First-principles data

A surface Zr atom (bonded to 6 O, and to O of the adsorbate; 1.3 Å below the adsorbate-free surface's top heavy atom) beside the adsorbed product of the step O-Zr(NMe2)3* + H2O → O-Zr(NMe2)2(OH)* + HNMe2 (earlier: Zr(NMe2)4 binds at O-H and loses NMe2 as HNMe2) on (-111)-oriented monoclinic ZrO2 after surface hydroxylation (4.5 × 10¹⁴ OH/cm² in bridging sites) (coverage 0.75 per nm²) was studied in PBEsol ΔSCF on r2SCAN+rVV10 geometries (remark: its lab check passed, but had no case like this; its calibration, in a metal, may not carry over; the product may have lower forms; less sure for a transition metal in a compound), where its BE(Zr 3d5/2) relative to E_vac of the surface prior to adsorption (single-line experimental calibration) equals 186.04 eV.